DFT results

Ti3ZnC2 (space group P63/mmc) was studied in r2SCAN, where its net moment equals 0.0 μB/atom.
Mn2Te3O8 (space group C2/c) was studied in Boltzmann equation in r2SCAN+U, where its share of the lattice thermal conductivity that is tunnelling between modes at 300 K by the Boltzmann equation in r2SCAN+U equals 21.13 % and its mean width of the phonons, as a share of their frequency, at 300 K by the Boltzmann equation in r2SCAN+U equals 3.52 %.